Computed values

r2SCAN+rVV10 gives the Bi(Ni) defect in monoclinic NiWO4 (1 out of 4) (remark: not the ground state) a substitutional energy of 1.96 eV.
MACE-MPA-0 (machine-learned potential) gives ordered Ta0.5Nb0.5W2 (space group P-3m1) a formation energy of -0.07 eV/atom.
optPBE-vdW gives intermetallic Mn2Fe4PdNi5 (space group P2/m) a DOS within ~0.4 eV of E_F of 1.124 states/eV per atom, a spin polarisation near the Fermi level of 7.30 % and a largest atomic spin magnetic moment of 2.667 μ_B.
PET-OMat-S (machine-learned potential) predicts that the Ta(Ti) defect (next to 1 Pd and 13 Ti) in intermetallic Ti4Pd (space group I4/mmm) (1 out of 20) has a substitutional energy of 0.08 eV.
r2SCAN predicts that K2AuI5 (potassium gold iodide) (space group C2/m) (remark: doubtful) has a reciprocal of the direction-averaged inverse hole effective mass of 0.229 m0.
vdW-DF-cx predicts that K2IrCl2Br4 (space group C2/m) has a DOS within ~0.2 eV of E_F of 0.859 states/eV per atom and a largest atomic spin magnetic moment of 0.000 μ_B.
PBEsol gives intermetallic AuAg14Zn (space group Amm2) a DOS within ~0.4 eV of E_F of 0.254 states/eV per atom.
r2SCAN predicts that the neutral O(i) defect in K3CrO8 (potassium chromium oxide) (space group I-42m) (24 atoms per supercell) has a net spin magnetization integrated over the cell of 2 μ_B and a largest atomic spin magnetic moment of 1.111 μ_B.
BEEF-vdW predicts that a (11-20) slab of intermetallic Mg4Pd2GaAl (space group P-6m2) (slab thickness = 4.4 Å) has a work function φ of 3.99 eV.
r2SCAN+D3(BJ) predicts that WMoS3Se (space group Pmn21) has an electron effective mass m* of 0.68 m0.
HSE06 predicts that a (010) slab of Y2Zr2O7 (yttrium zirconium oxide) (space group C2/m) (slab thickness = 9.4 Å) has a calculated E_g^dir of 5.234 eV.
r2SCAN gives Nb substituting for Ta in Hf2Ta2CN3 (space group P-3m1) (1 in 8) a substitutional energy of -0.06 eV.
HSE06 gives WRh3Al2 (space group P4/mmm) a calculated energy band gap of 0.00 eV.
vdW-DF gives KInF3 (potassium indium fluoride) (space group R-3) a formation energy of -2.77 eV/atom.
r2SCAN+D3(BJ)-ATM predicts that intermetallic MgPt2Zn2Ga2 (space group R-3m) (remark: doubtful: it includes the strain energy of another functional's geometry) has a formation energy of -0.58 eV/atom.
r2SCAN+rVV10 predicts that the (101) surface of Th2Ge (space group I4/mcm) (4.6 Å film) has a DOS within ~0.2 eV of E_F of 0.916 states/eV per atom.